Calculated properties

rVV10 gives Ge4SSe3 [Pm, No. 6] (remark: doubtful: it includes the strain energy of another functional's geometry) a heat of formation of -0.28 eV per atom.
optB88-vdW predicts that CoPdPt6Si2Ge2 [Pm, No. 6] (m/n superlattice, m = 1, n = 1) (remark: doubtful: it includes the strain energy of another functional's geometry) has a heat of formation of -0.38 eV per atom.
MACE-MPA-0 (machine-learned potential) gives CrTi2HfC2N2 [Cm, No. 8] (m/n superlattice, m = 4, n = 4) a heat of formation of -1.06 eV per atom.
GGA-PBEsol gives OsCoSn4 [I422, No. 97] a heat of formation of -0.05 eV per atom.
r²SCAN predicts that Ti4NiPt [P4/mmm, No. 123] (m/n superlattice, m = 1, n = 1) has a heat of formation of -0.52 eV per atom.